eta-UO3, (100) face, film thickness 13.0 Å
functional: HSE
ionization potential: 7.90 eV

triclinic Bi4Sb2S2Te7 (P1, triclinic)
functional: HSE06+D3(BJ)
computed widest gap near the Fermi level: 0.626 eV
computed gap between filled and empty levels: 0.626 eV

tetragonal Y2Au3AgGa4 intermetallic (P-4m2, tetragonal), neutral native yttrium interstitial, calculated in a cell of 30 atoms
functional: HSE
density of states within about 0.4 eV of the Fermi level: 0.305 states/eV per atom

tetragonal Hf2GeAs3 (P-4m2, tetragonal), neutral arsenic monovacancy (5-fold site), 24-atom supercell, elemental reference states
functional: GGA-PBEsol
defect formation energy: 2.64 eV

orthorhombic nickel indium bismuth antimonide Ni4In6BiSb (Amm2, orthorhombic)
functional: r²SCAN
density of states within about 0.4 eV of the Fermi level: 0.465 states/eV per atom
energy of mixing from Ni2In3Bi and Ni2In3Sb in the Fmm2 structure: -1.998 meV/atom

Hf2TiPd4As4 (Pm), Te substituting for As (next to 2 Hf, 4 Pd and 1 Ti), 1 in 16
functional: HSE
computed gap between filled and empty levels: 0.000 eV

full-Heusler Co2MnGa, (110) face, film thickness 8.0 Å
functional: GGA-PBEsol
mean distance to the nearest neighbour: 2.392 Å
distance between the film's outermost nuclei: 6.260 Å
shortest distance between two atoms: 2.339 Å

orthorhombic Cd2SeTe (Pmn21, orthorhombic)
functional: r2SCAN+rVV10
computed band gap: 0.81 eV

monoclinic titanium tin tantalum selenide TiSn2TaSe8 (C2/m, monoclinic), neutral native tin interstitial, calculated in a cell of 24 atoms
functional: optB88-vdW
density of states within about 0.4 eV of the Fermi level: 0.389 states/eV per atom

rhombohedral Sc2Pt3Al intermetallic (R-3m, rhombohedral), neutral scandium on the aluminum site, calculated in a cell of 24 atoms
functional: HSE03
density of states within about 0.4 eV of the Fermi level: 0.440 states/eV per atom

MgSc4PtCu2 (R-3m), neutral Sc vacancy (8-fold site), 32-atom cell
functional: GGA-PBEsol
density of states within about 0.4 eV of the Fermi level: 0.818 states/eV per atom

orthorhombic indium aluminum antimonide In4Al3Sb7 (Imm2, orthorhombic), cadmium dopant on an indium site (site 2 of 2), substituted fraction x = 1/8
functional: PET-OMAD-S (machine-learned potential)
substitution energy: 0.46 eV

trigonal scandium niobium boride ScNb2B6 (P-31m, trigonal), neutral scandium monovacancy, calculated in a cell of 54 atoms
functional: HSE
density of states within about 0.4 eV of the Fermi level: 0.165 states/eV per atom

tetragonal strontium iron aluminum oxide Sr2FeAlO6 (P4/mmm, tetragonal)
functional: PBEsol+DMFT
largest lasting moment of a d shell in the paramagnet: 2.981 μB
largest instantaneous moment of a d shell: 3.236 μB

tetragonal V8Ru intermetallic (I4/mmm, tetragonal), (110) face, film thickness 12.6 Å
functional: MS-PBEl
remark: doubtful: it includes the strain energy of another functional's geometry
surface energy: 2.92 J/m²

HfZr2N3 (P-6m2), neutral Zr vacancy (site 2 of 3), 48-atom cell
functional: HSE
density of states within about 0.4 eV of the Fermi level: 0.208 states/eV per atom

orthorhombic CaNbO3, (001) face, film thickness 5.5 Å
functional: r²SCAN
work function: 2.54 eV

rhombohedral lithium lutetium telluride LiLuTe2 (R-3m, rhombohedral)
functional: r2SCAN+SOC
hole mass (harmonic mean over directions): 0.332 m_e

magnesium cadmium mercury telluride MgCd2HgTe4, (11-20)-oriented slab, thickness ~9 Å, Se replacing the outermost Te atoms
functional: GGA-PBEsol
mean distance to the nearest neighbour: 2.642 Å
height between the outermost atoms: 6.928 Å
distance from a replaced site to the nearest atom of the rest of the film: 2.530 Å

tetragonal TiVAl2 intermetallic (I4/mmm, tetragonal), (100) face, film thickness 5.8 Å
functional: PET-OMat-S (machine-learned potential)
surface energy: 1.71 J/m²

tetragonal CaLa2CBi (P4/mmm, tetragonal), neutral bismuth on the calcium site, calculated in a cell of 30 atoms
functional: GGA-PBEsol
density of states within about 0.4 eV of the Fermi level: 0.437 states/eV per atom

trigonal palladium tin selenide Pd2SnSe3 (P-3, trigonal), neutral neon in an interstitial position, calculated in a cell of 36 atoms
functional: DFT-LDA
density of states within about 0.4 eV of the Fermi level: 0.484 states/eV per atom

Cu2P (Fm-3m), (111) surface, 6.2 Å film
functional: DFT-LDA
work function: 5.42 eV

Sc3Co2Pd (P4/mmm)
functional: r²SCAN
density of states within about 0.2 eV of the Fermi level: 0.350 states/eV per atom
spin polarisation near the Fermi level: 50.62 %
largest spin moment on one atom: 1.256 μB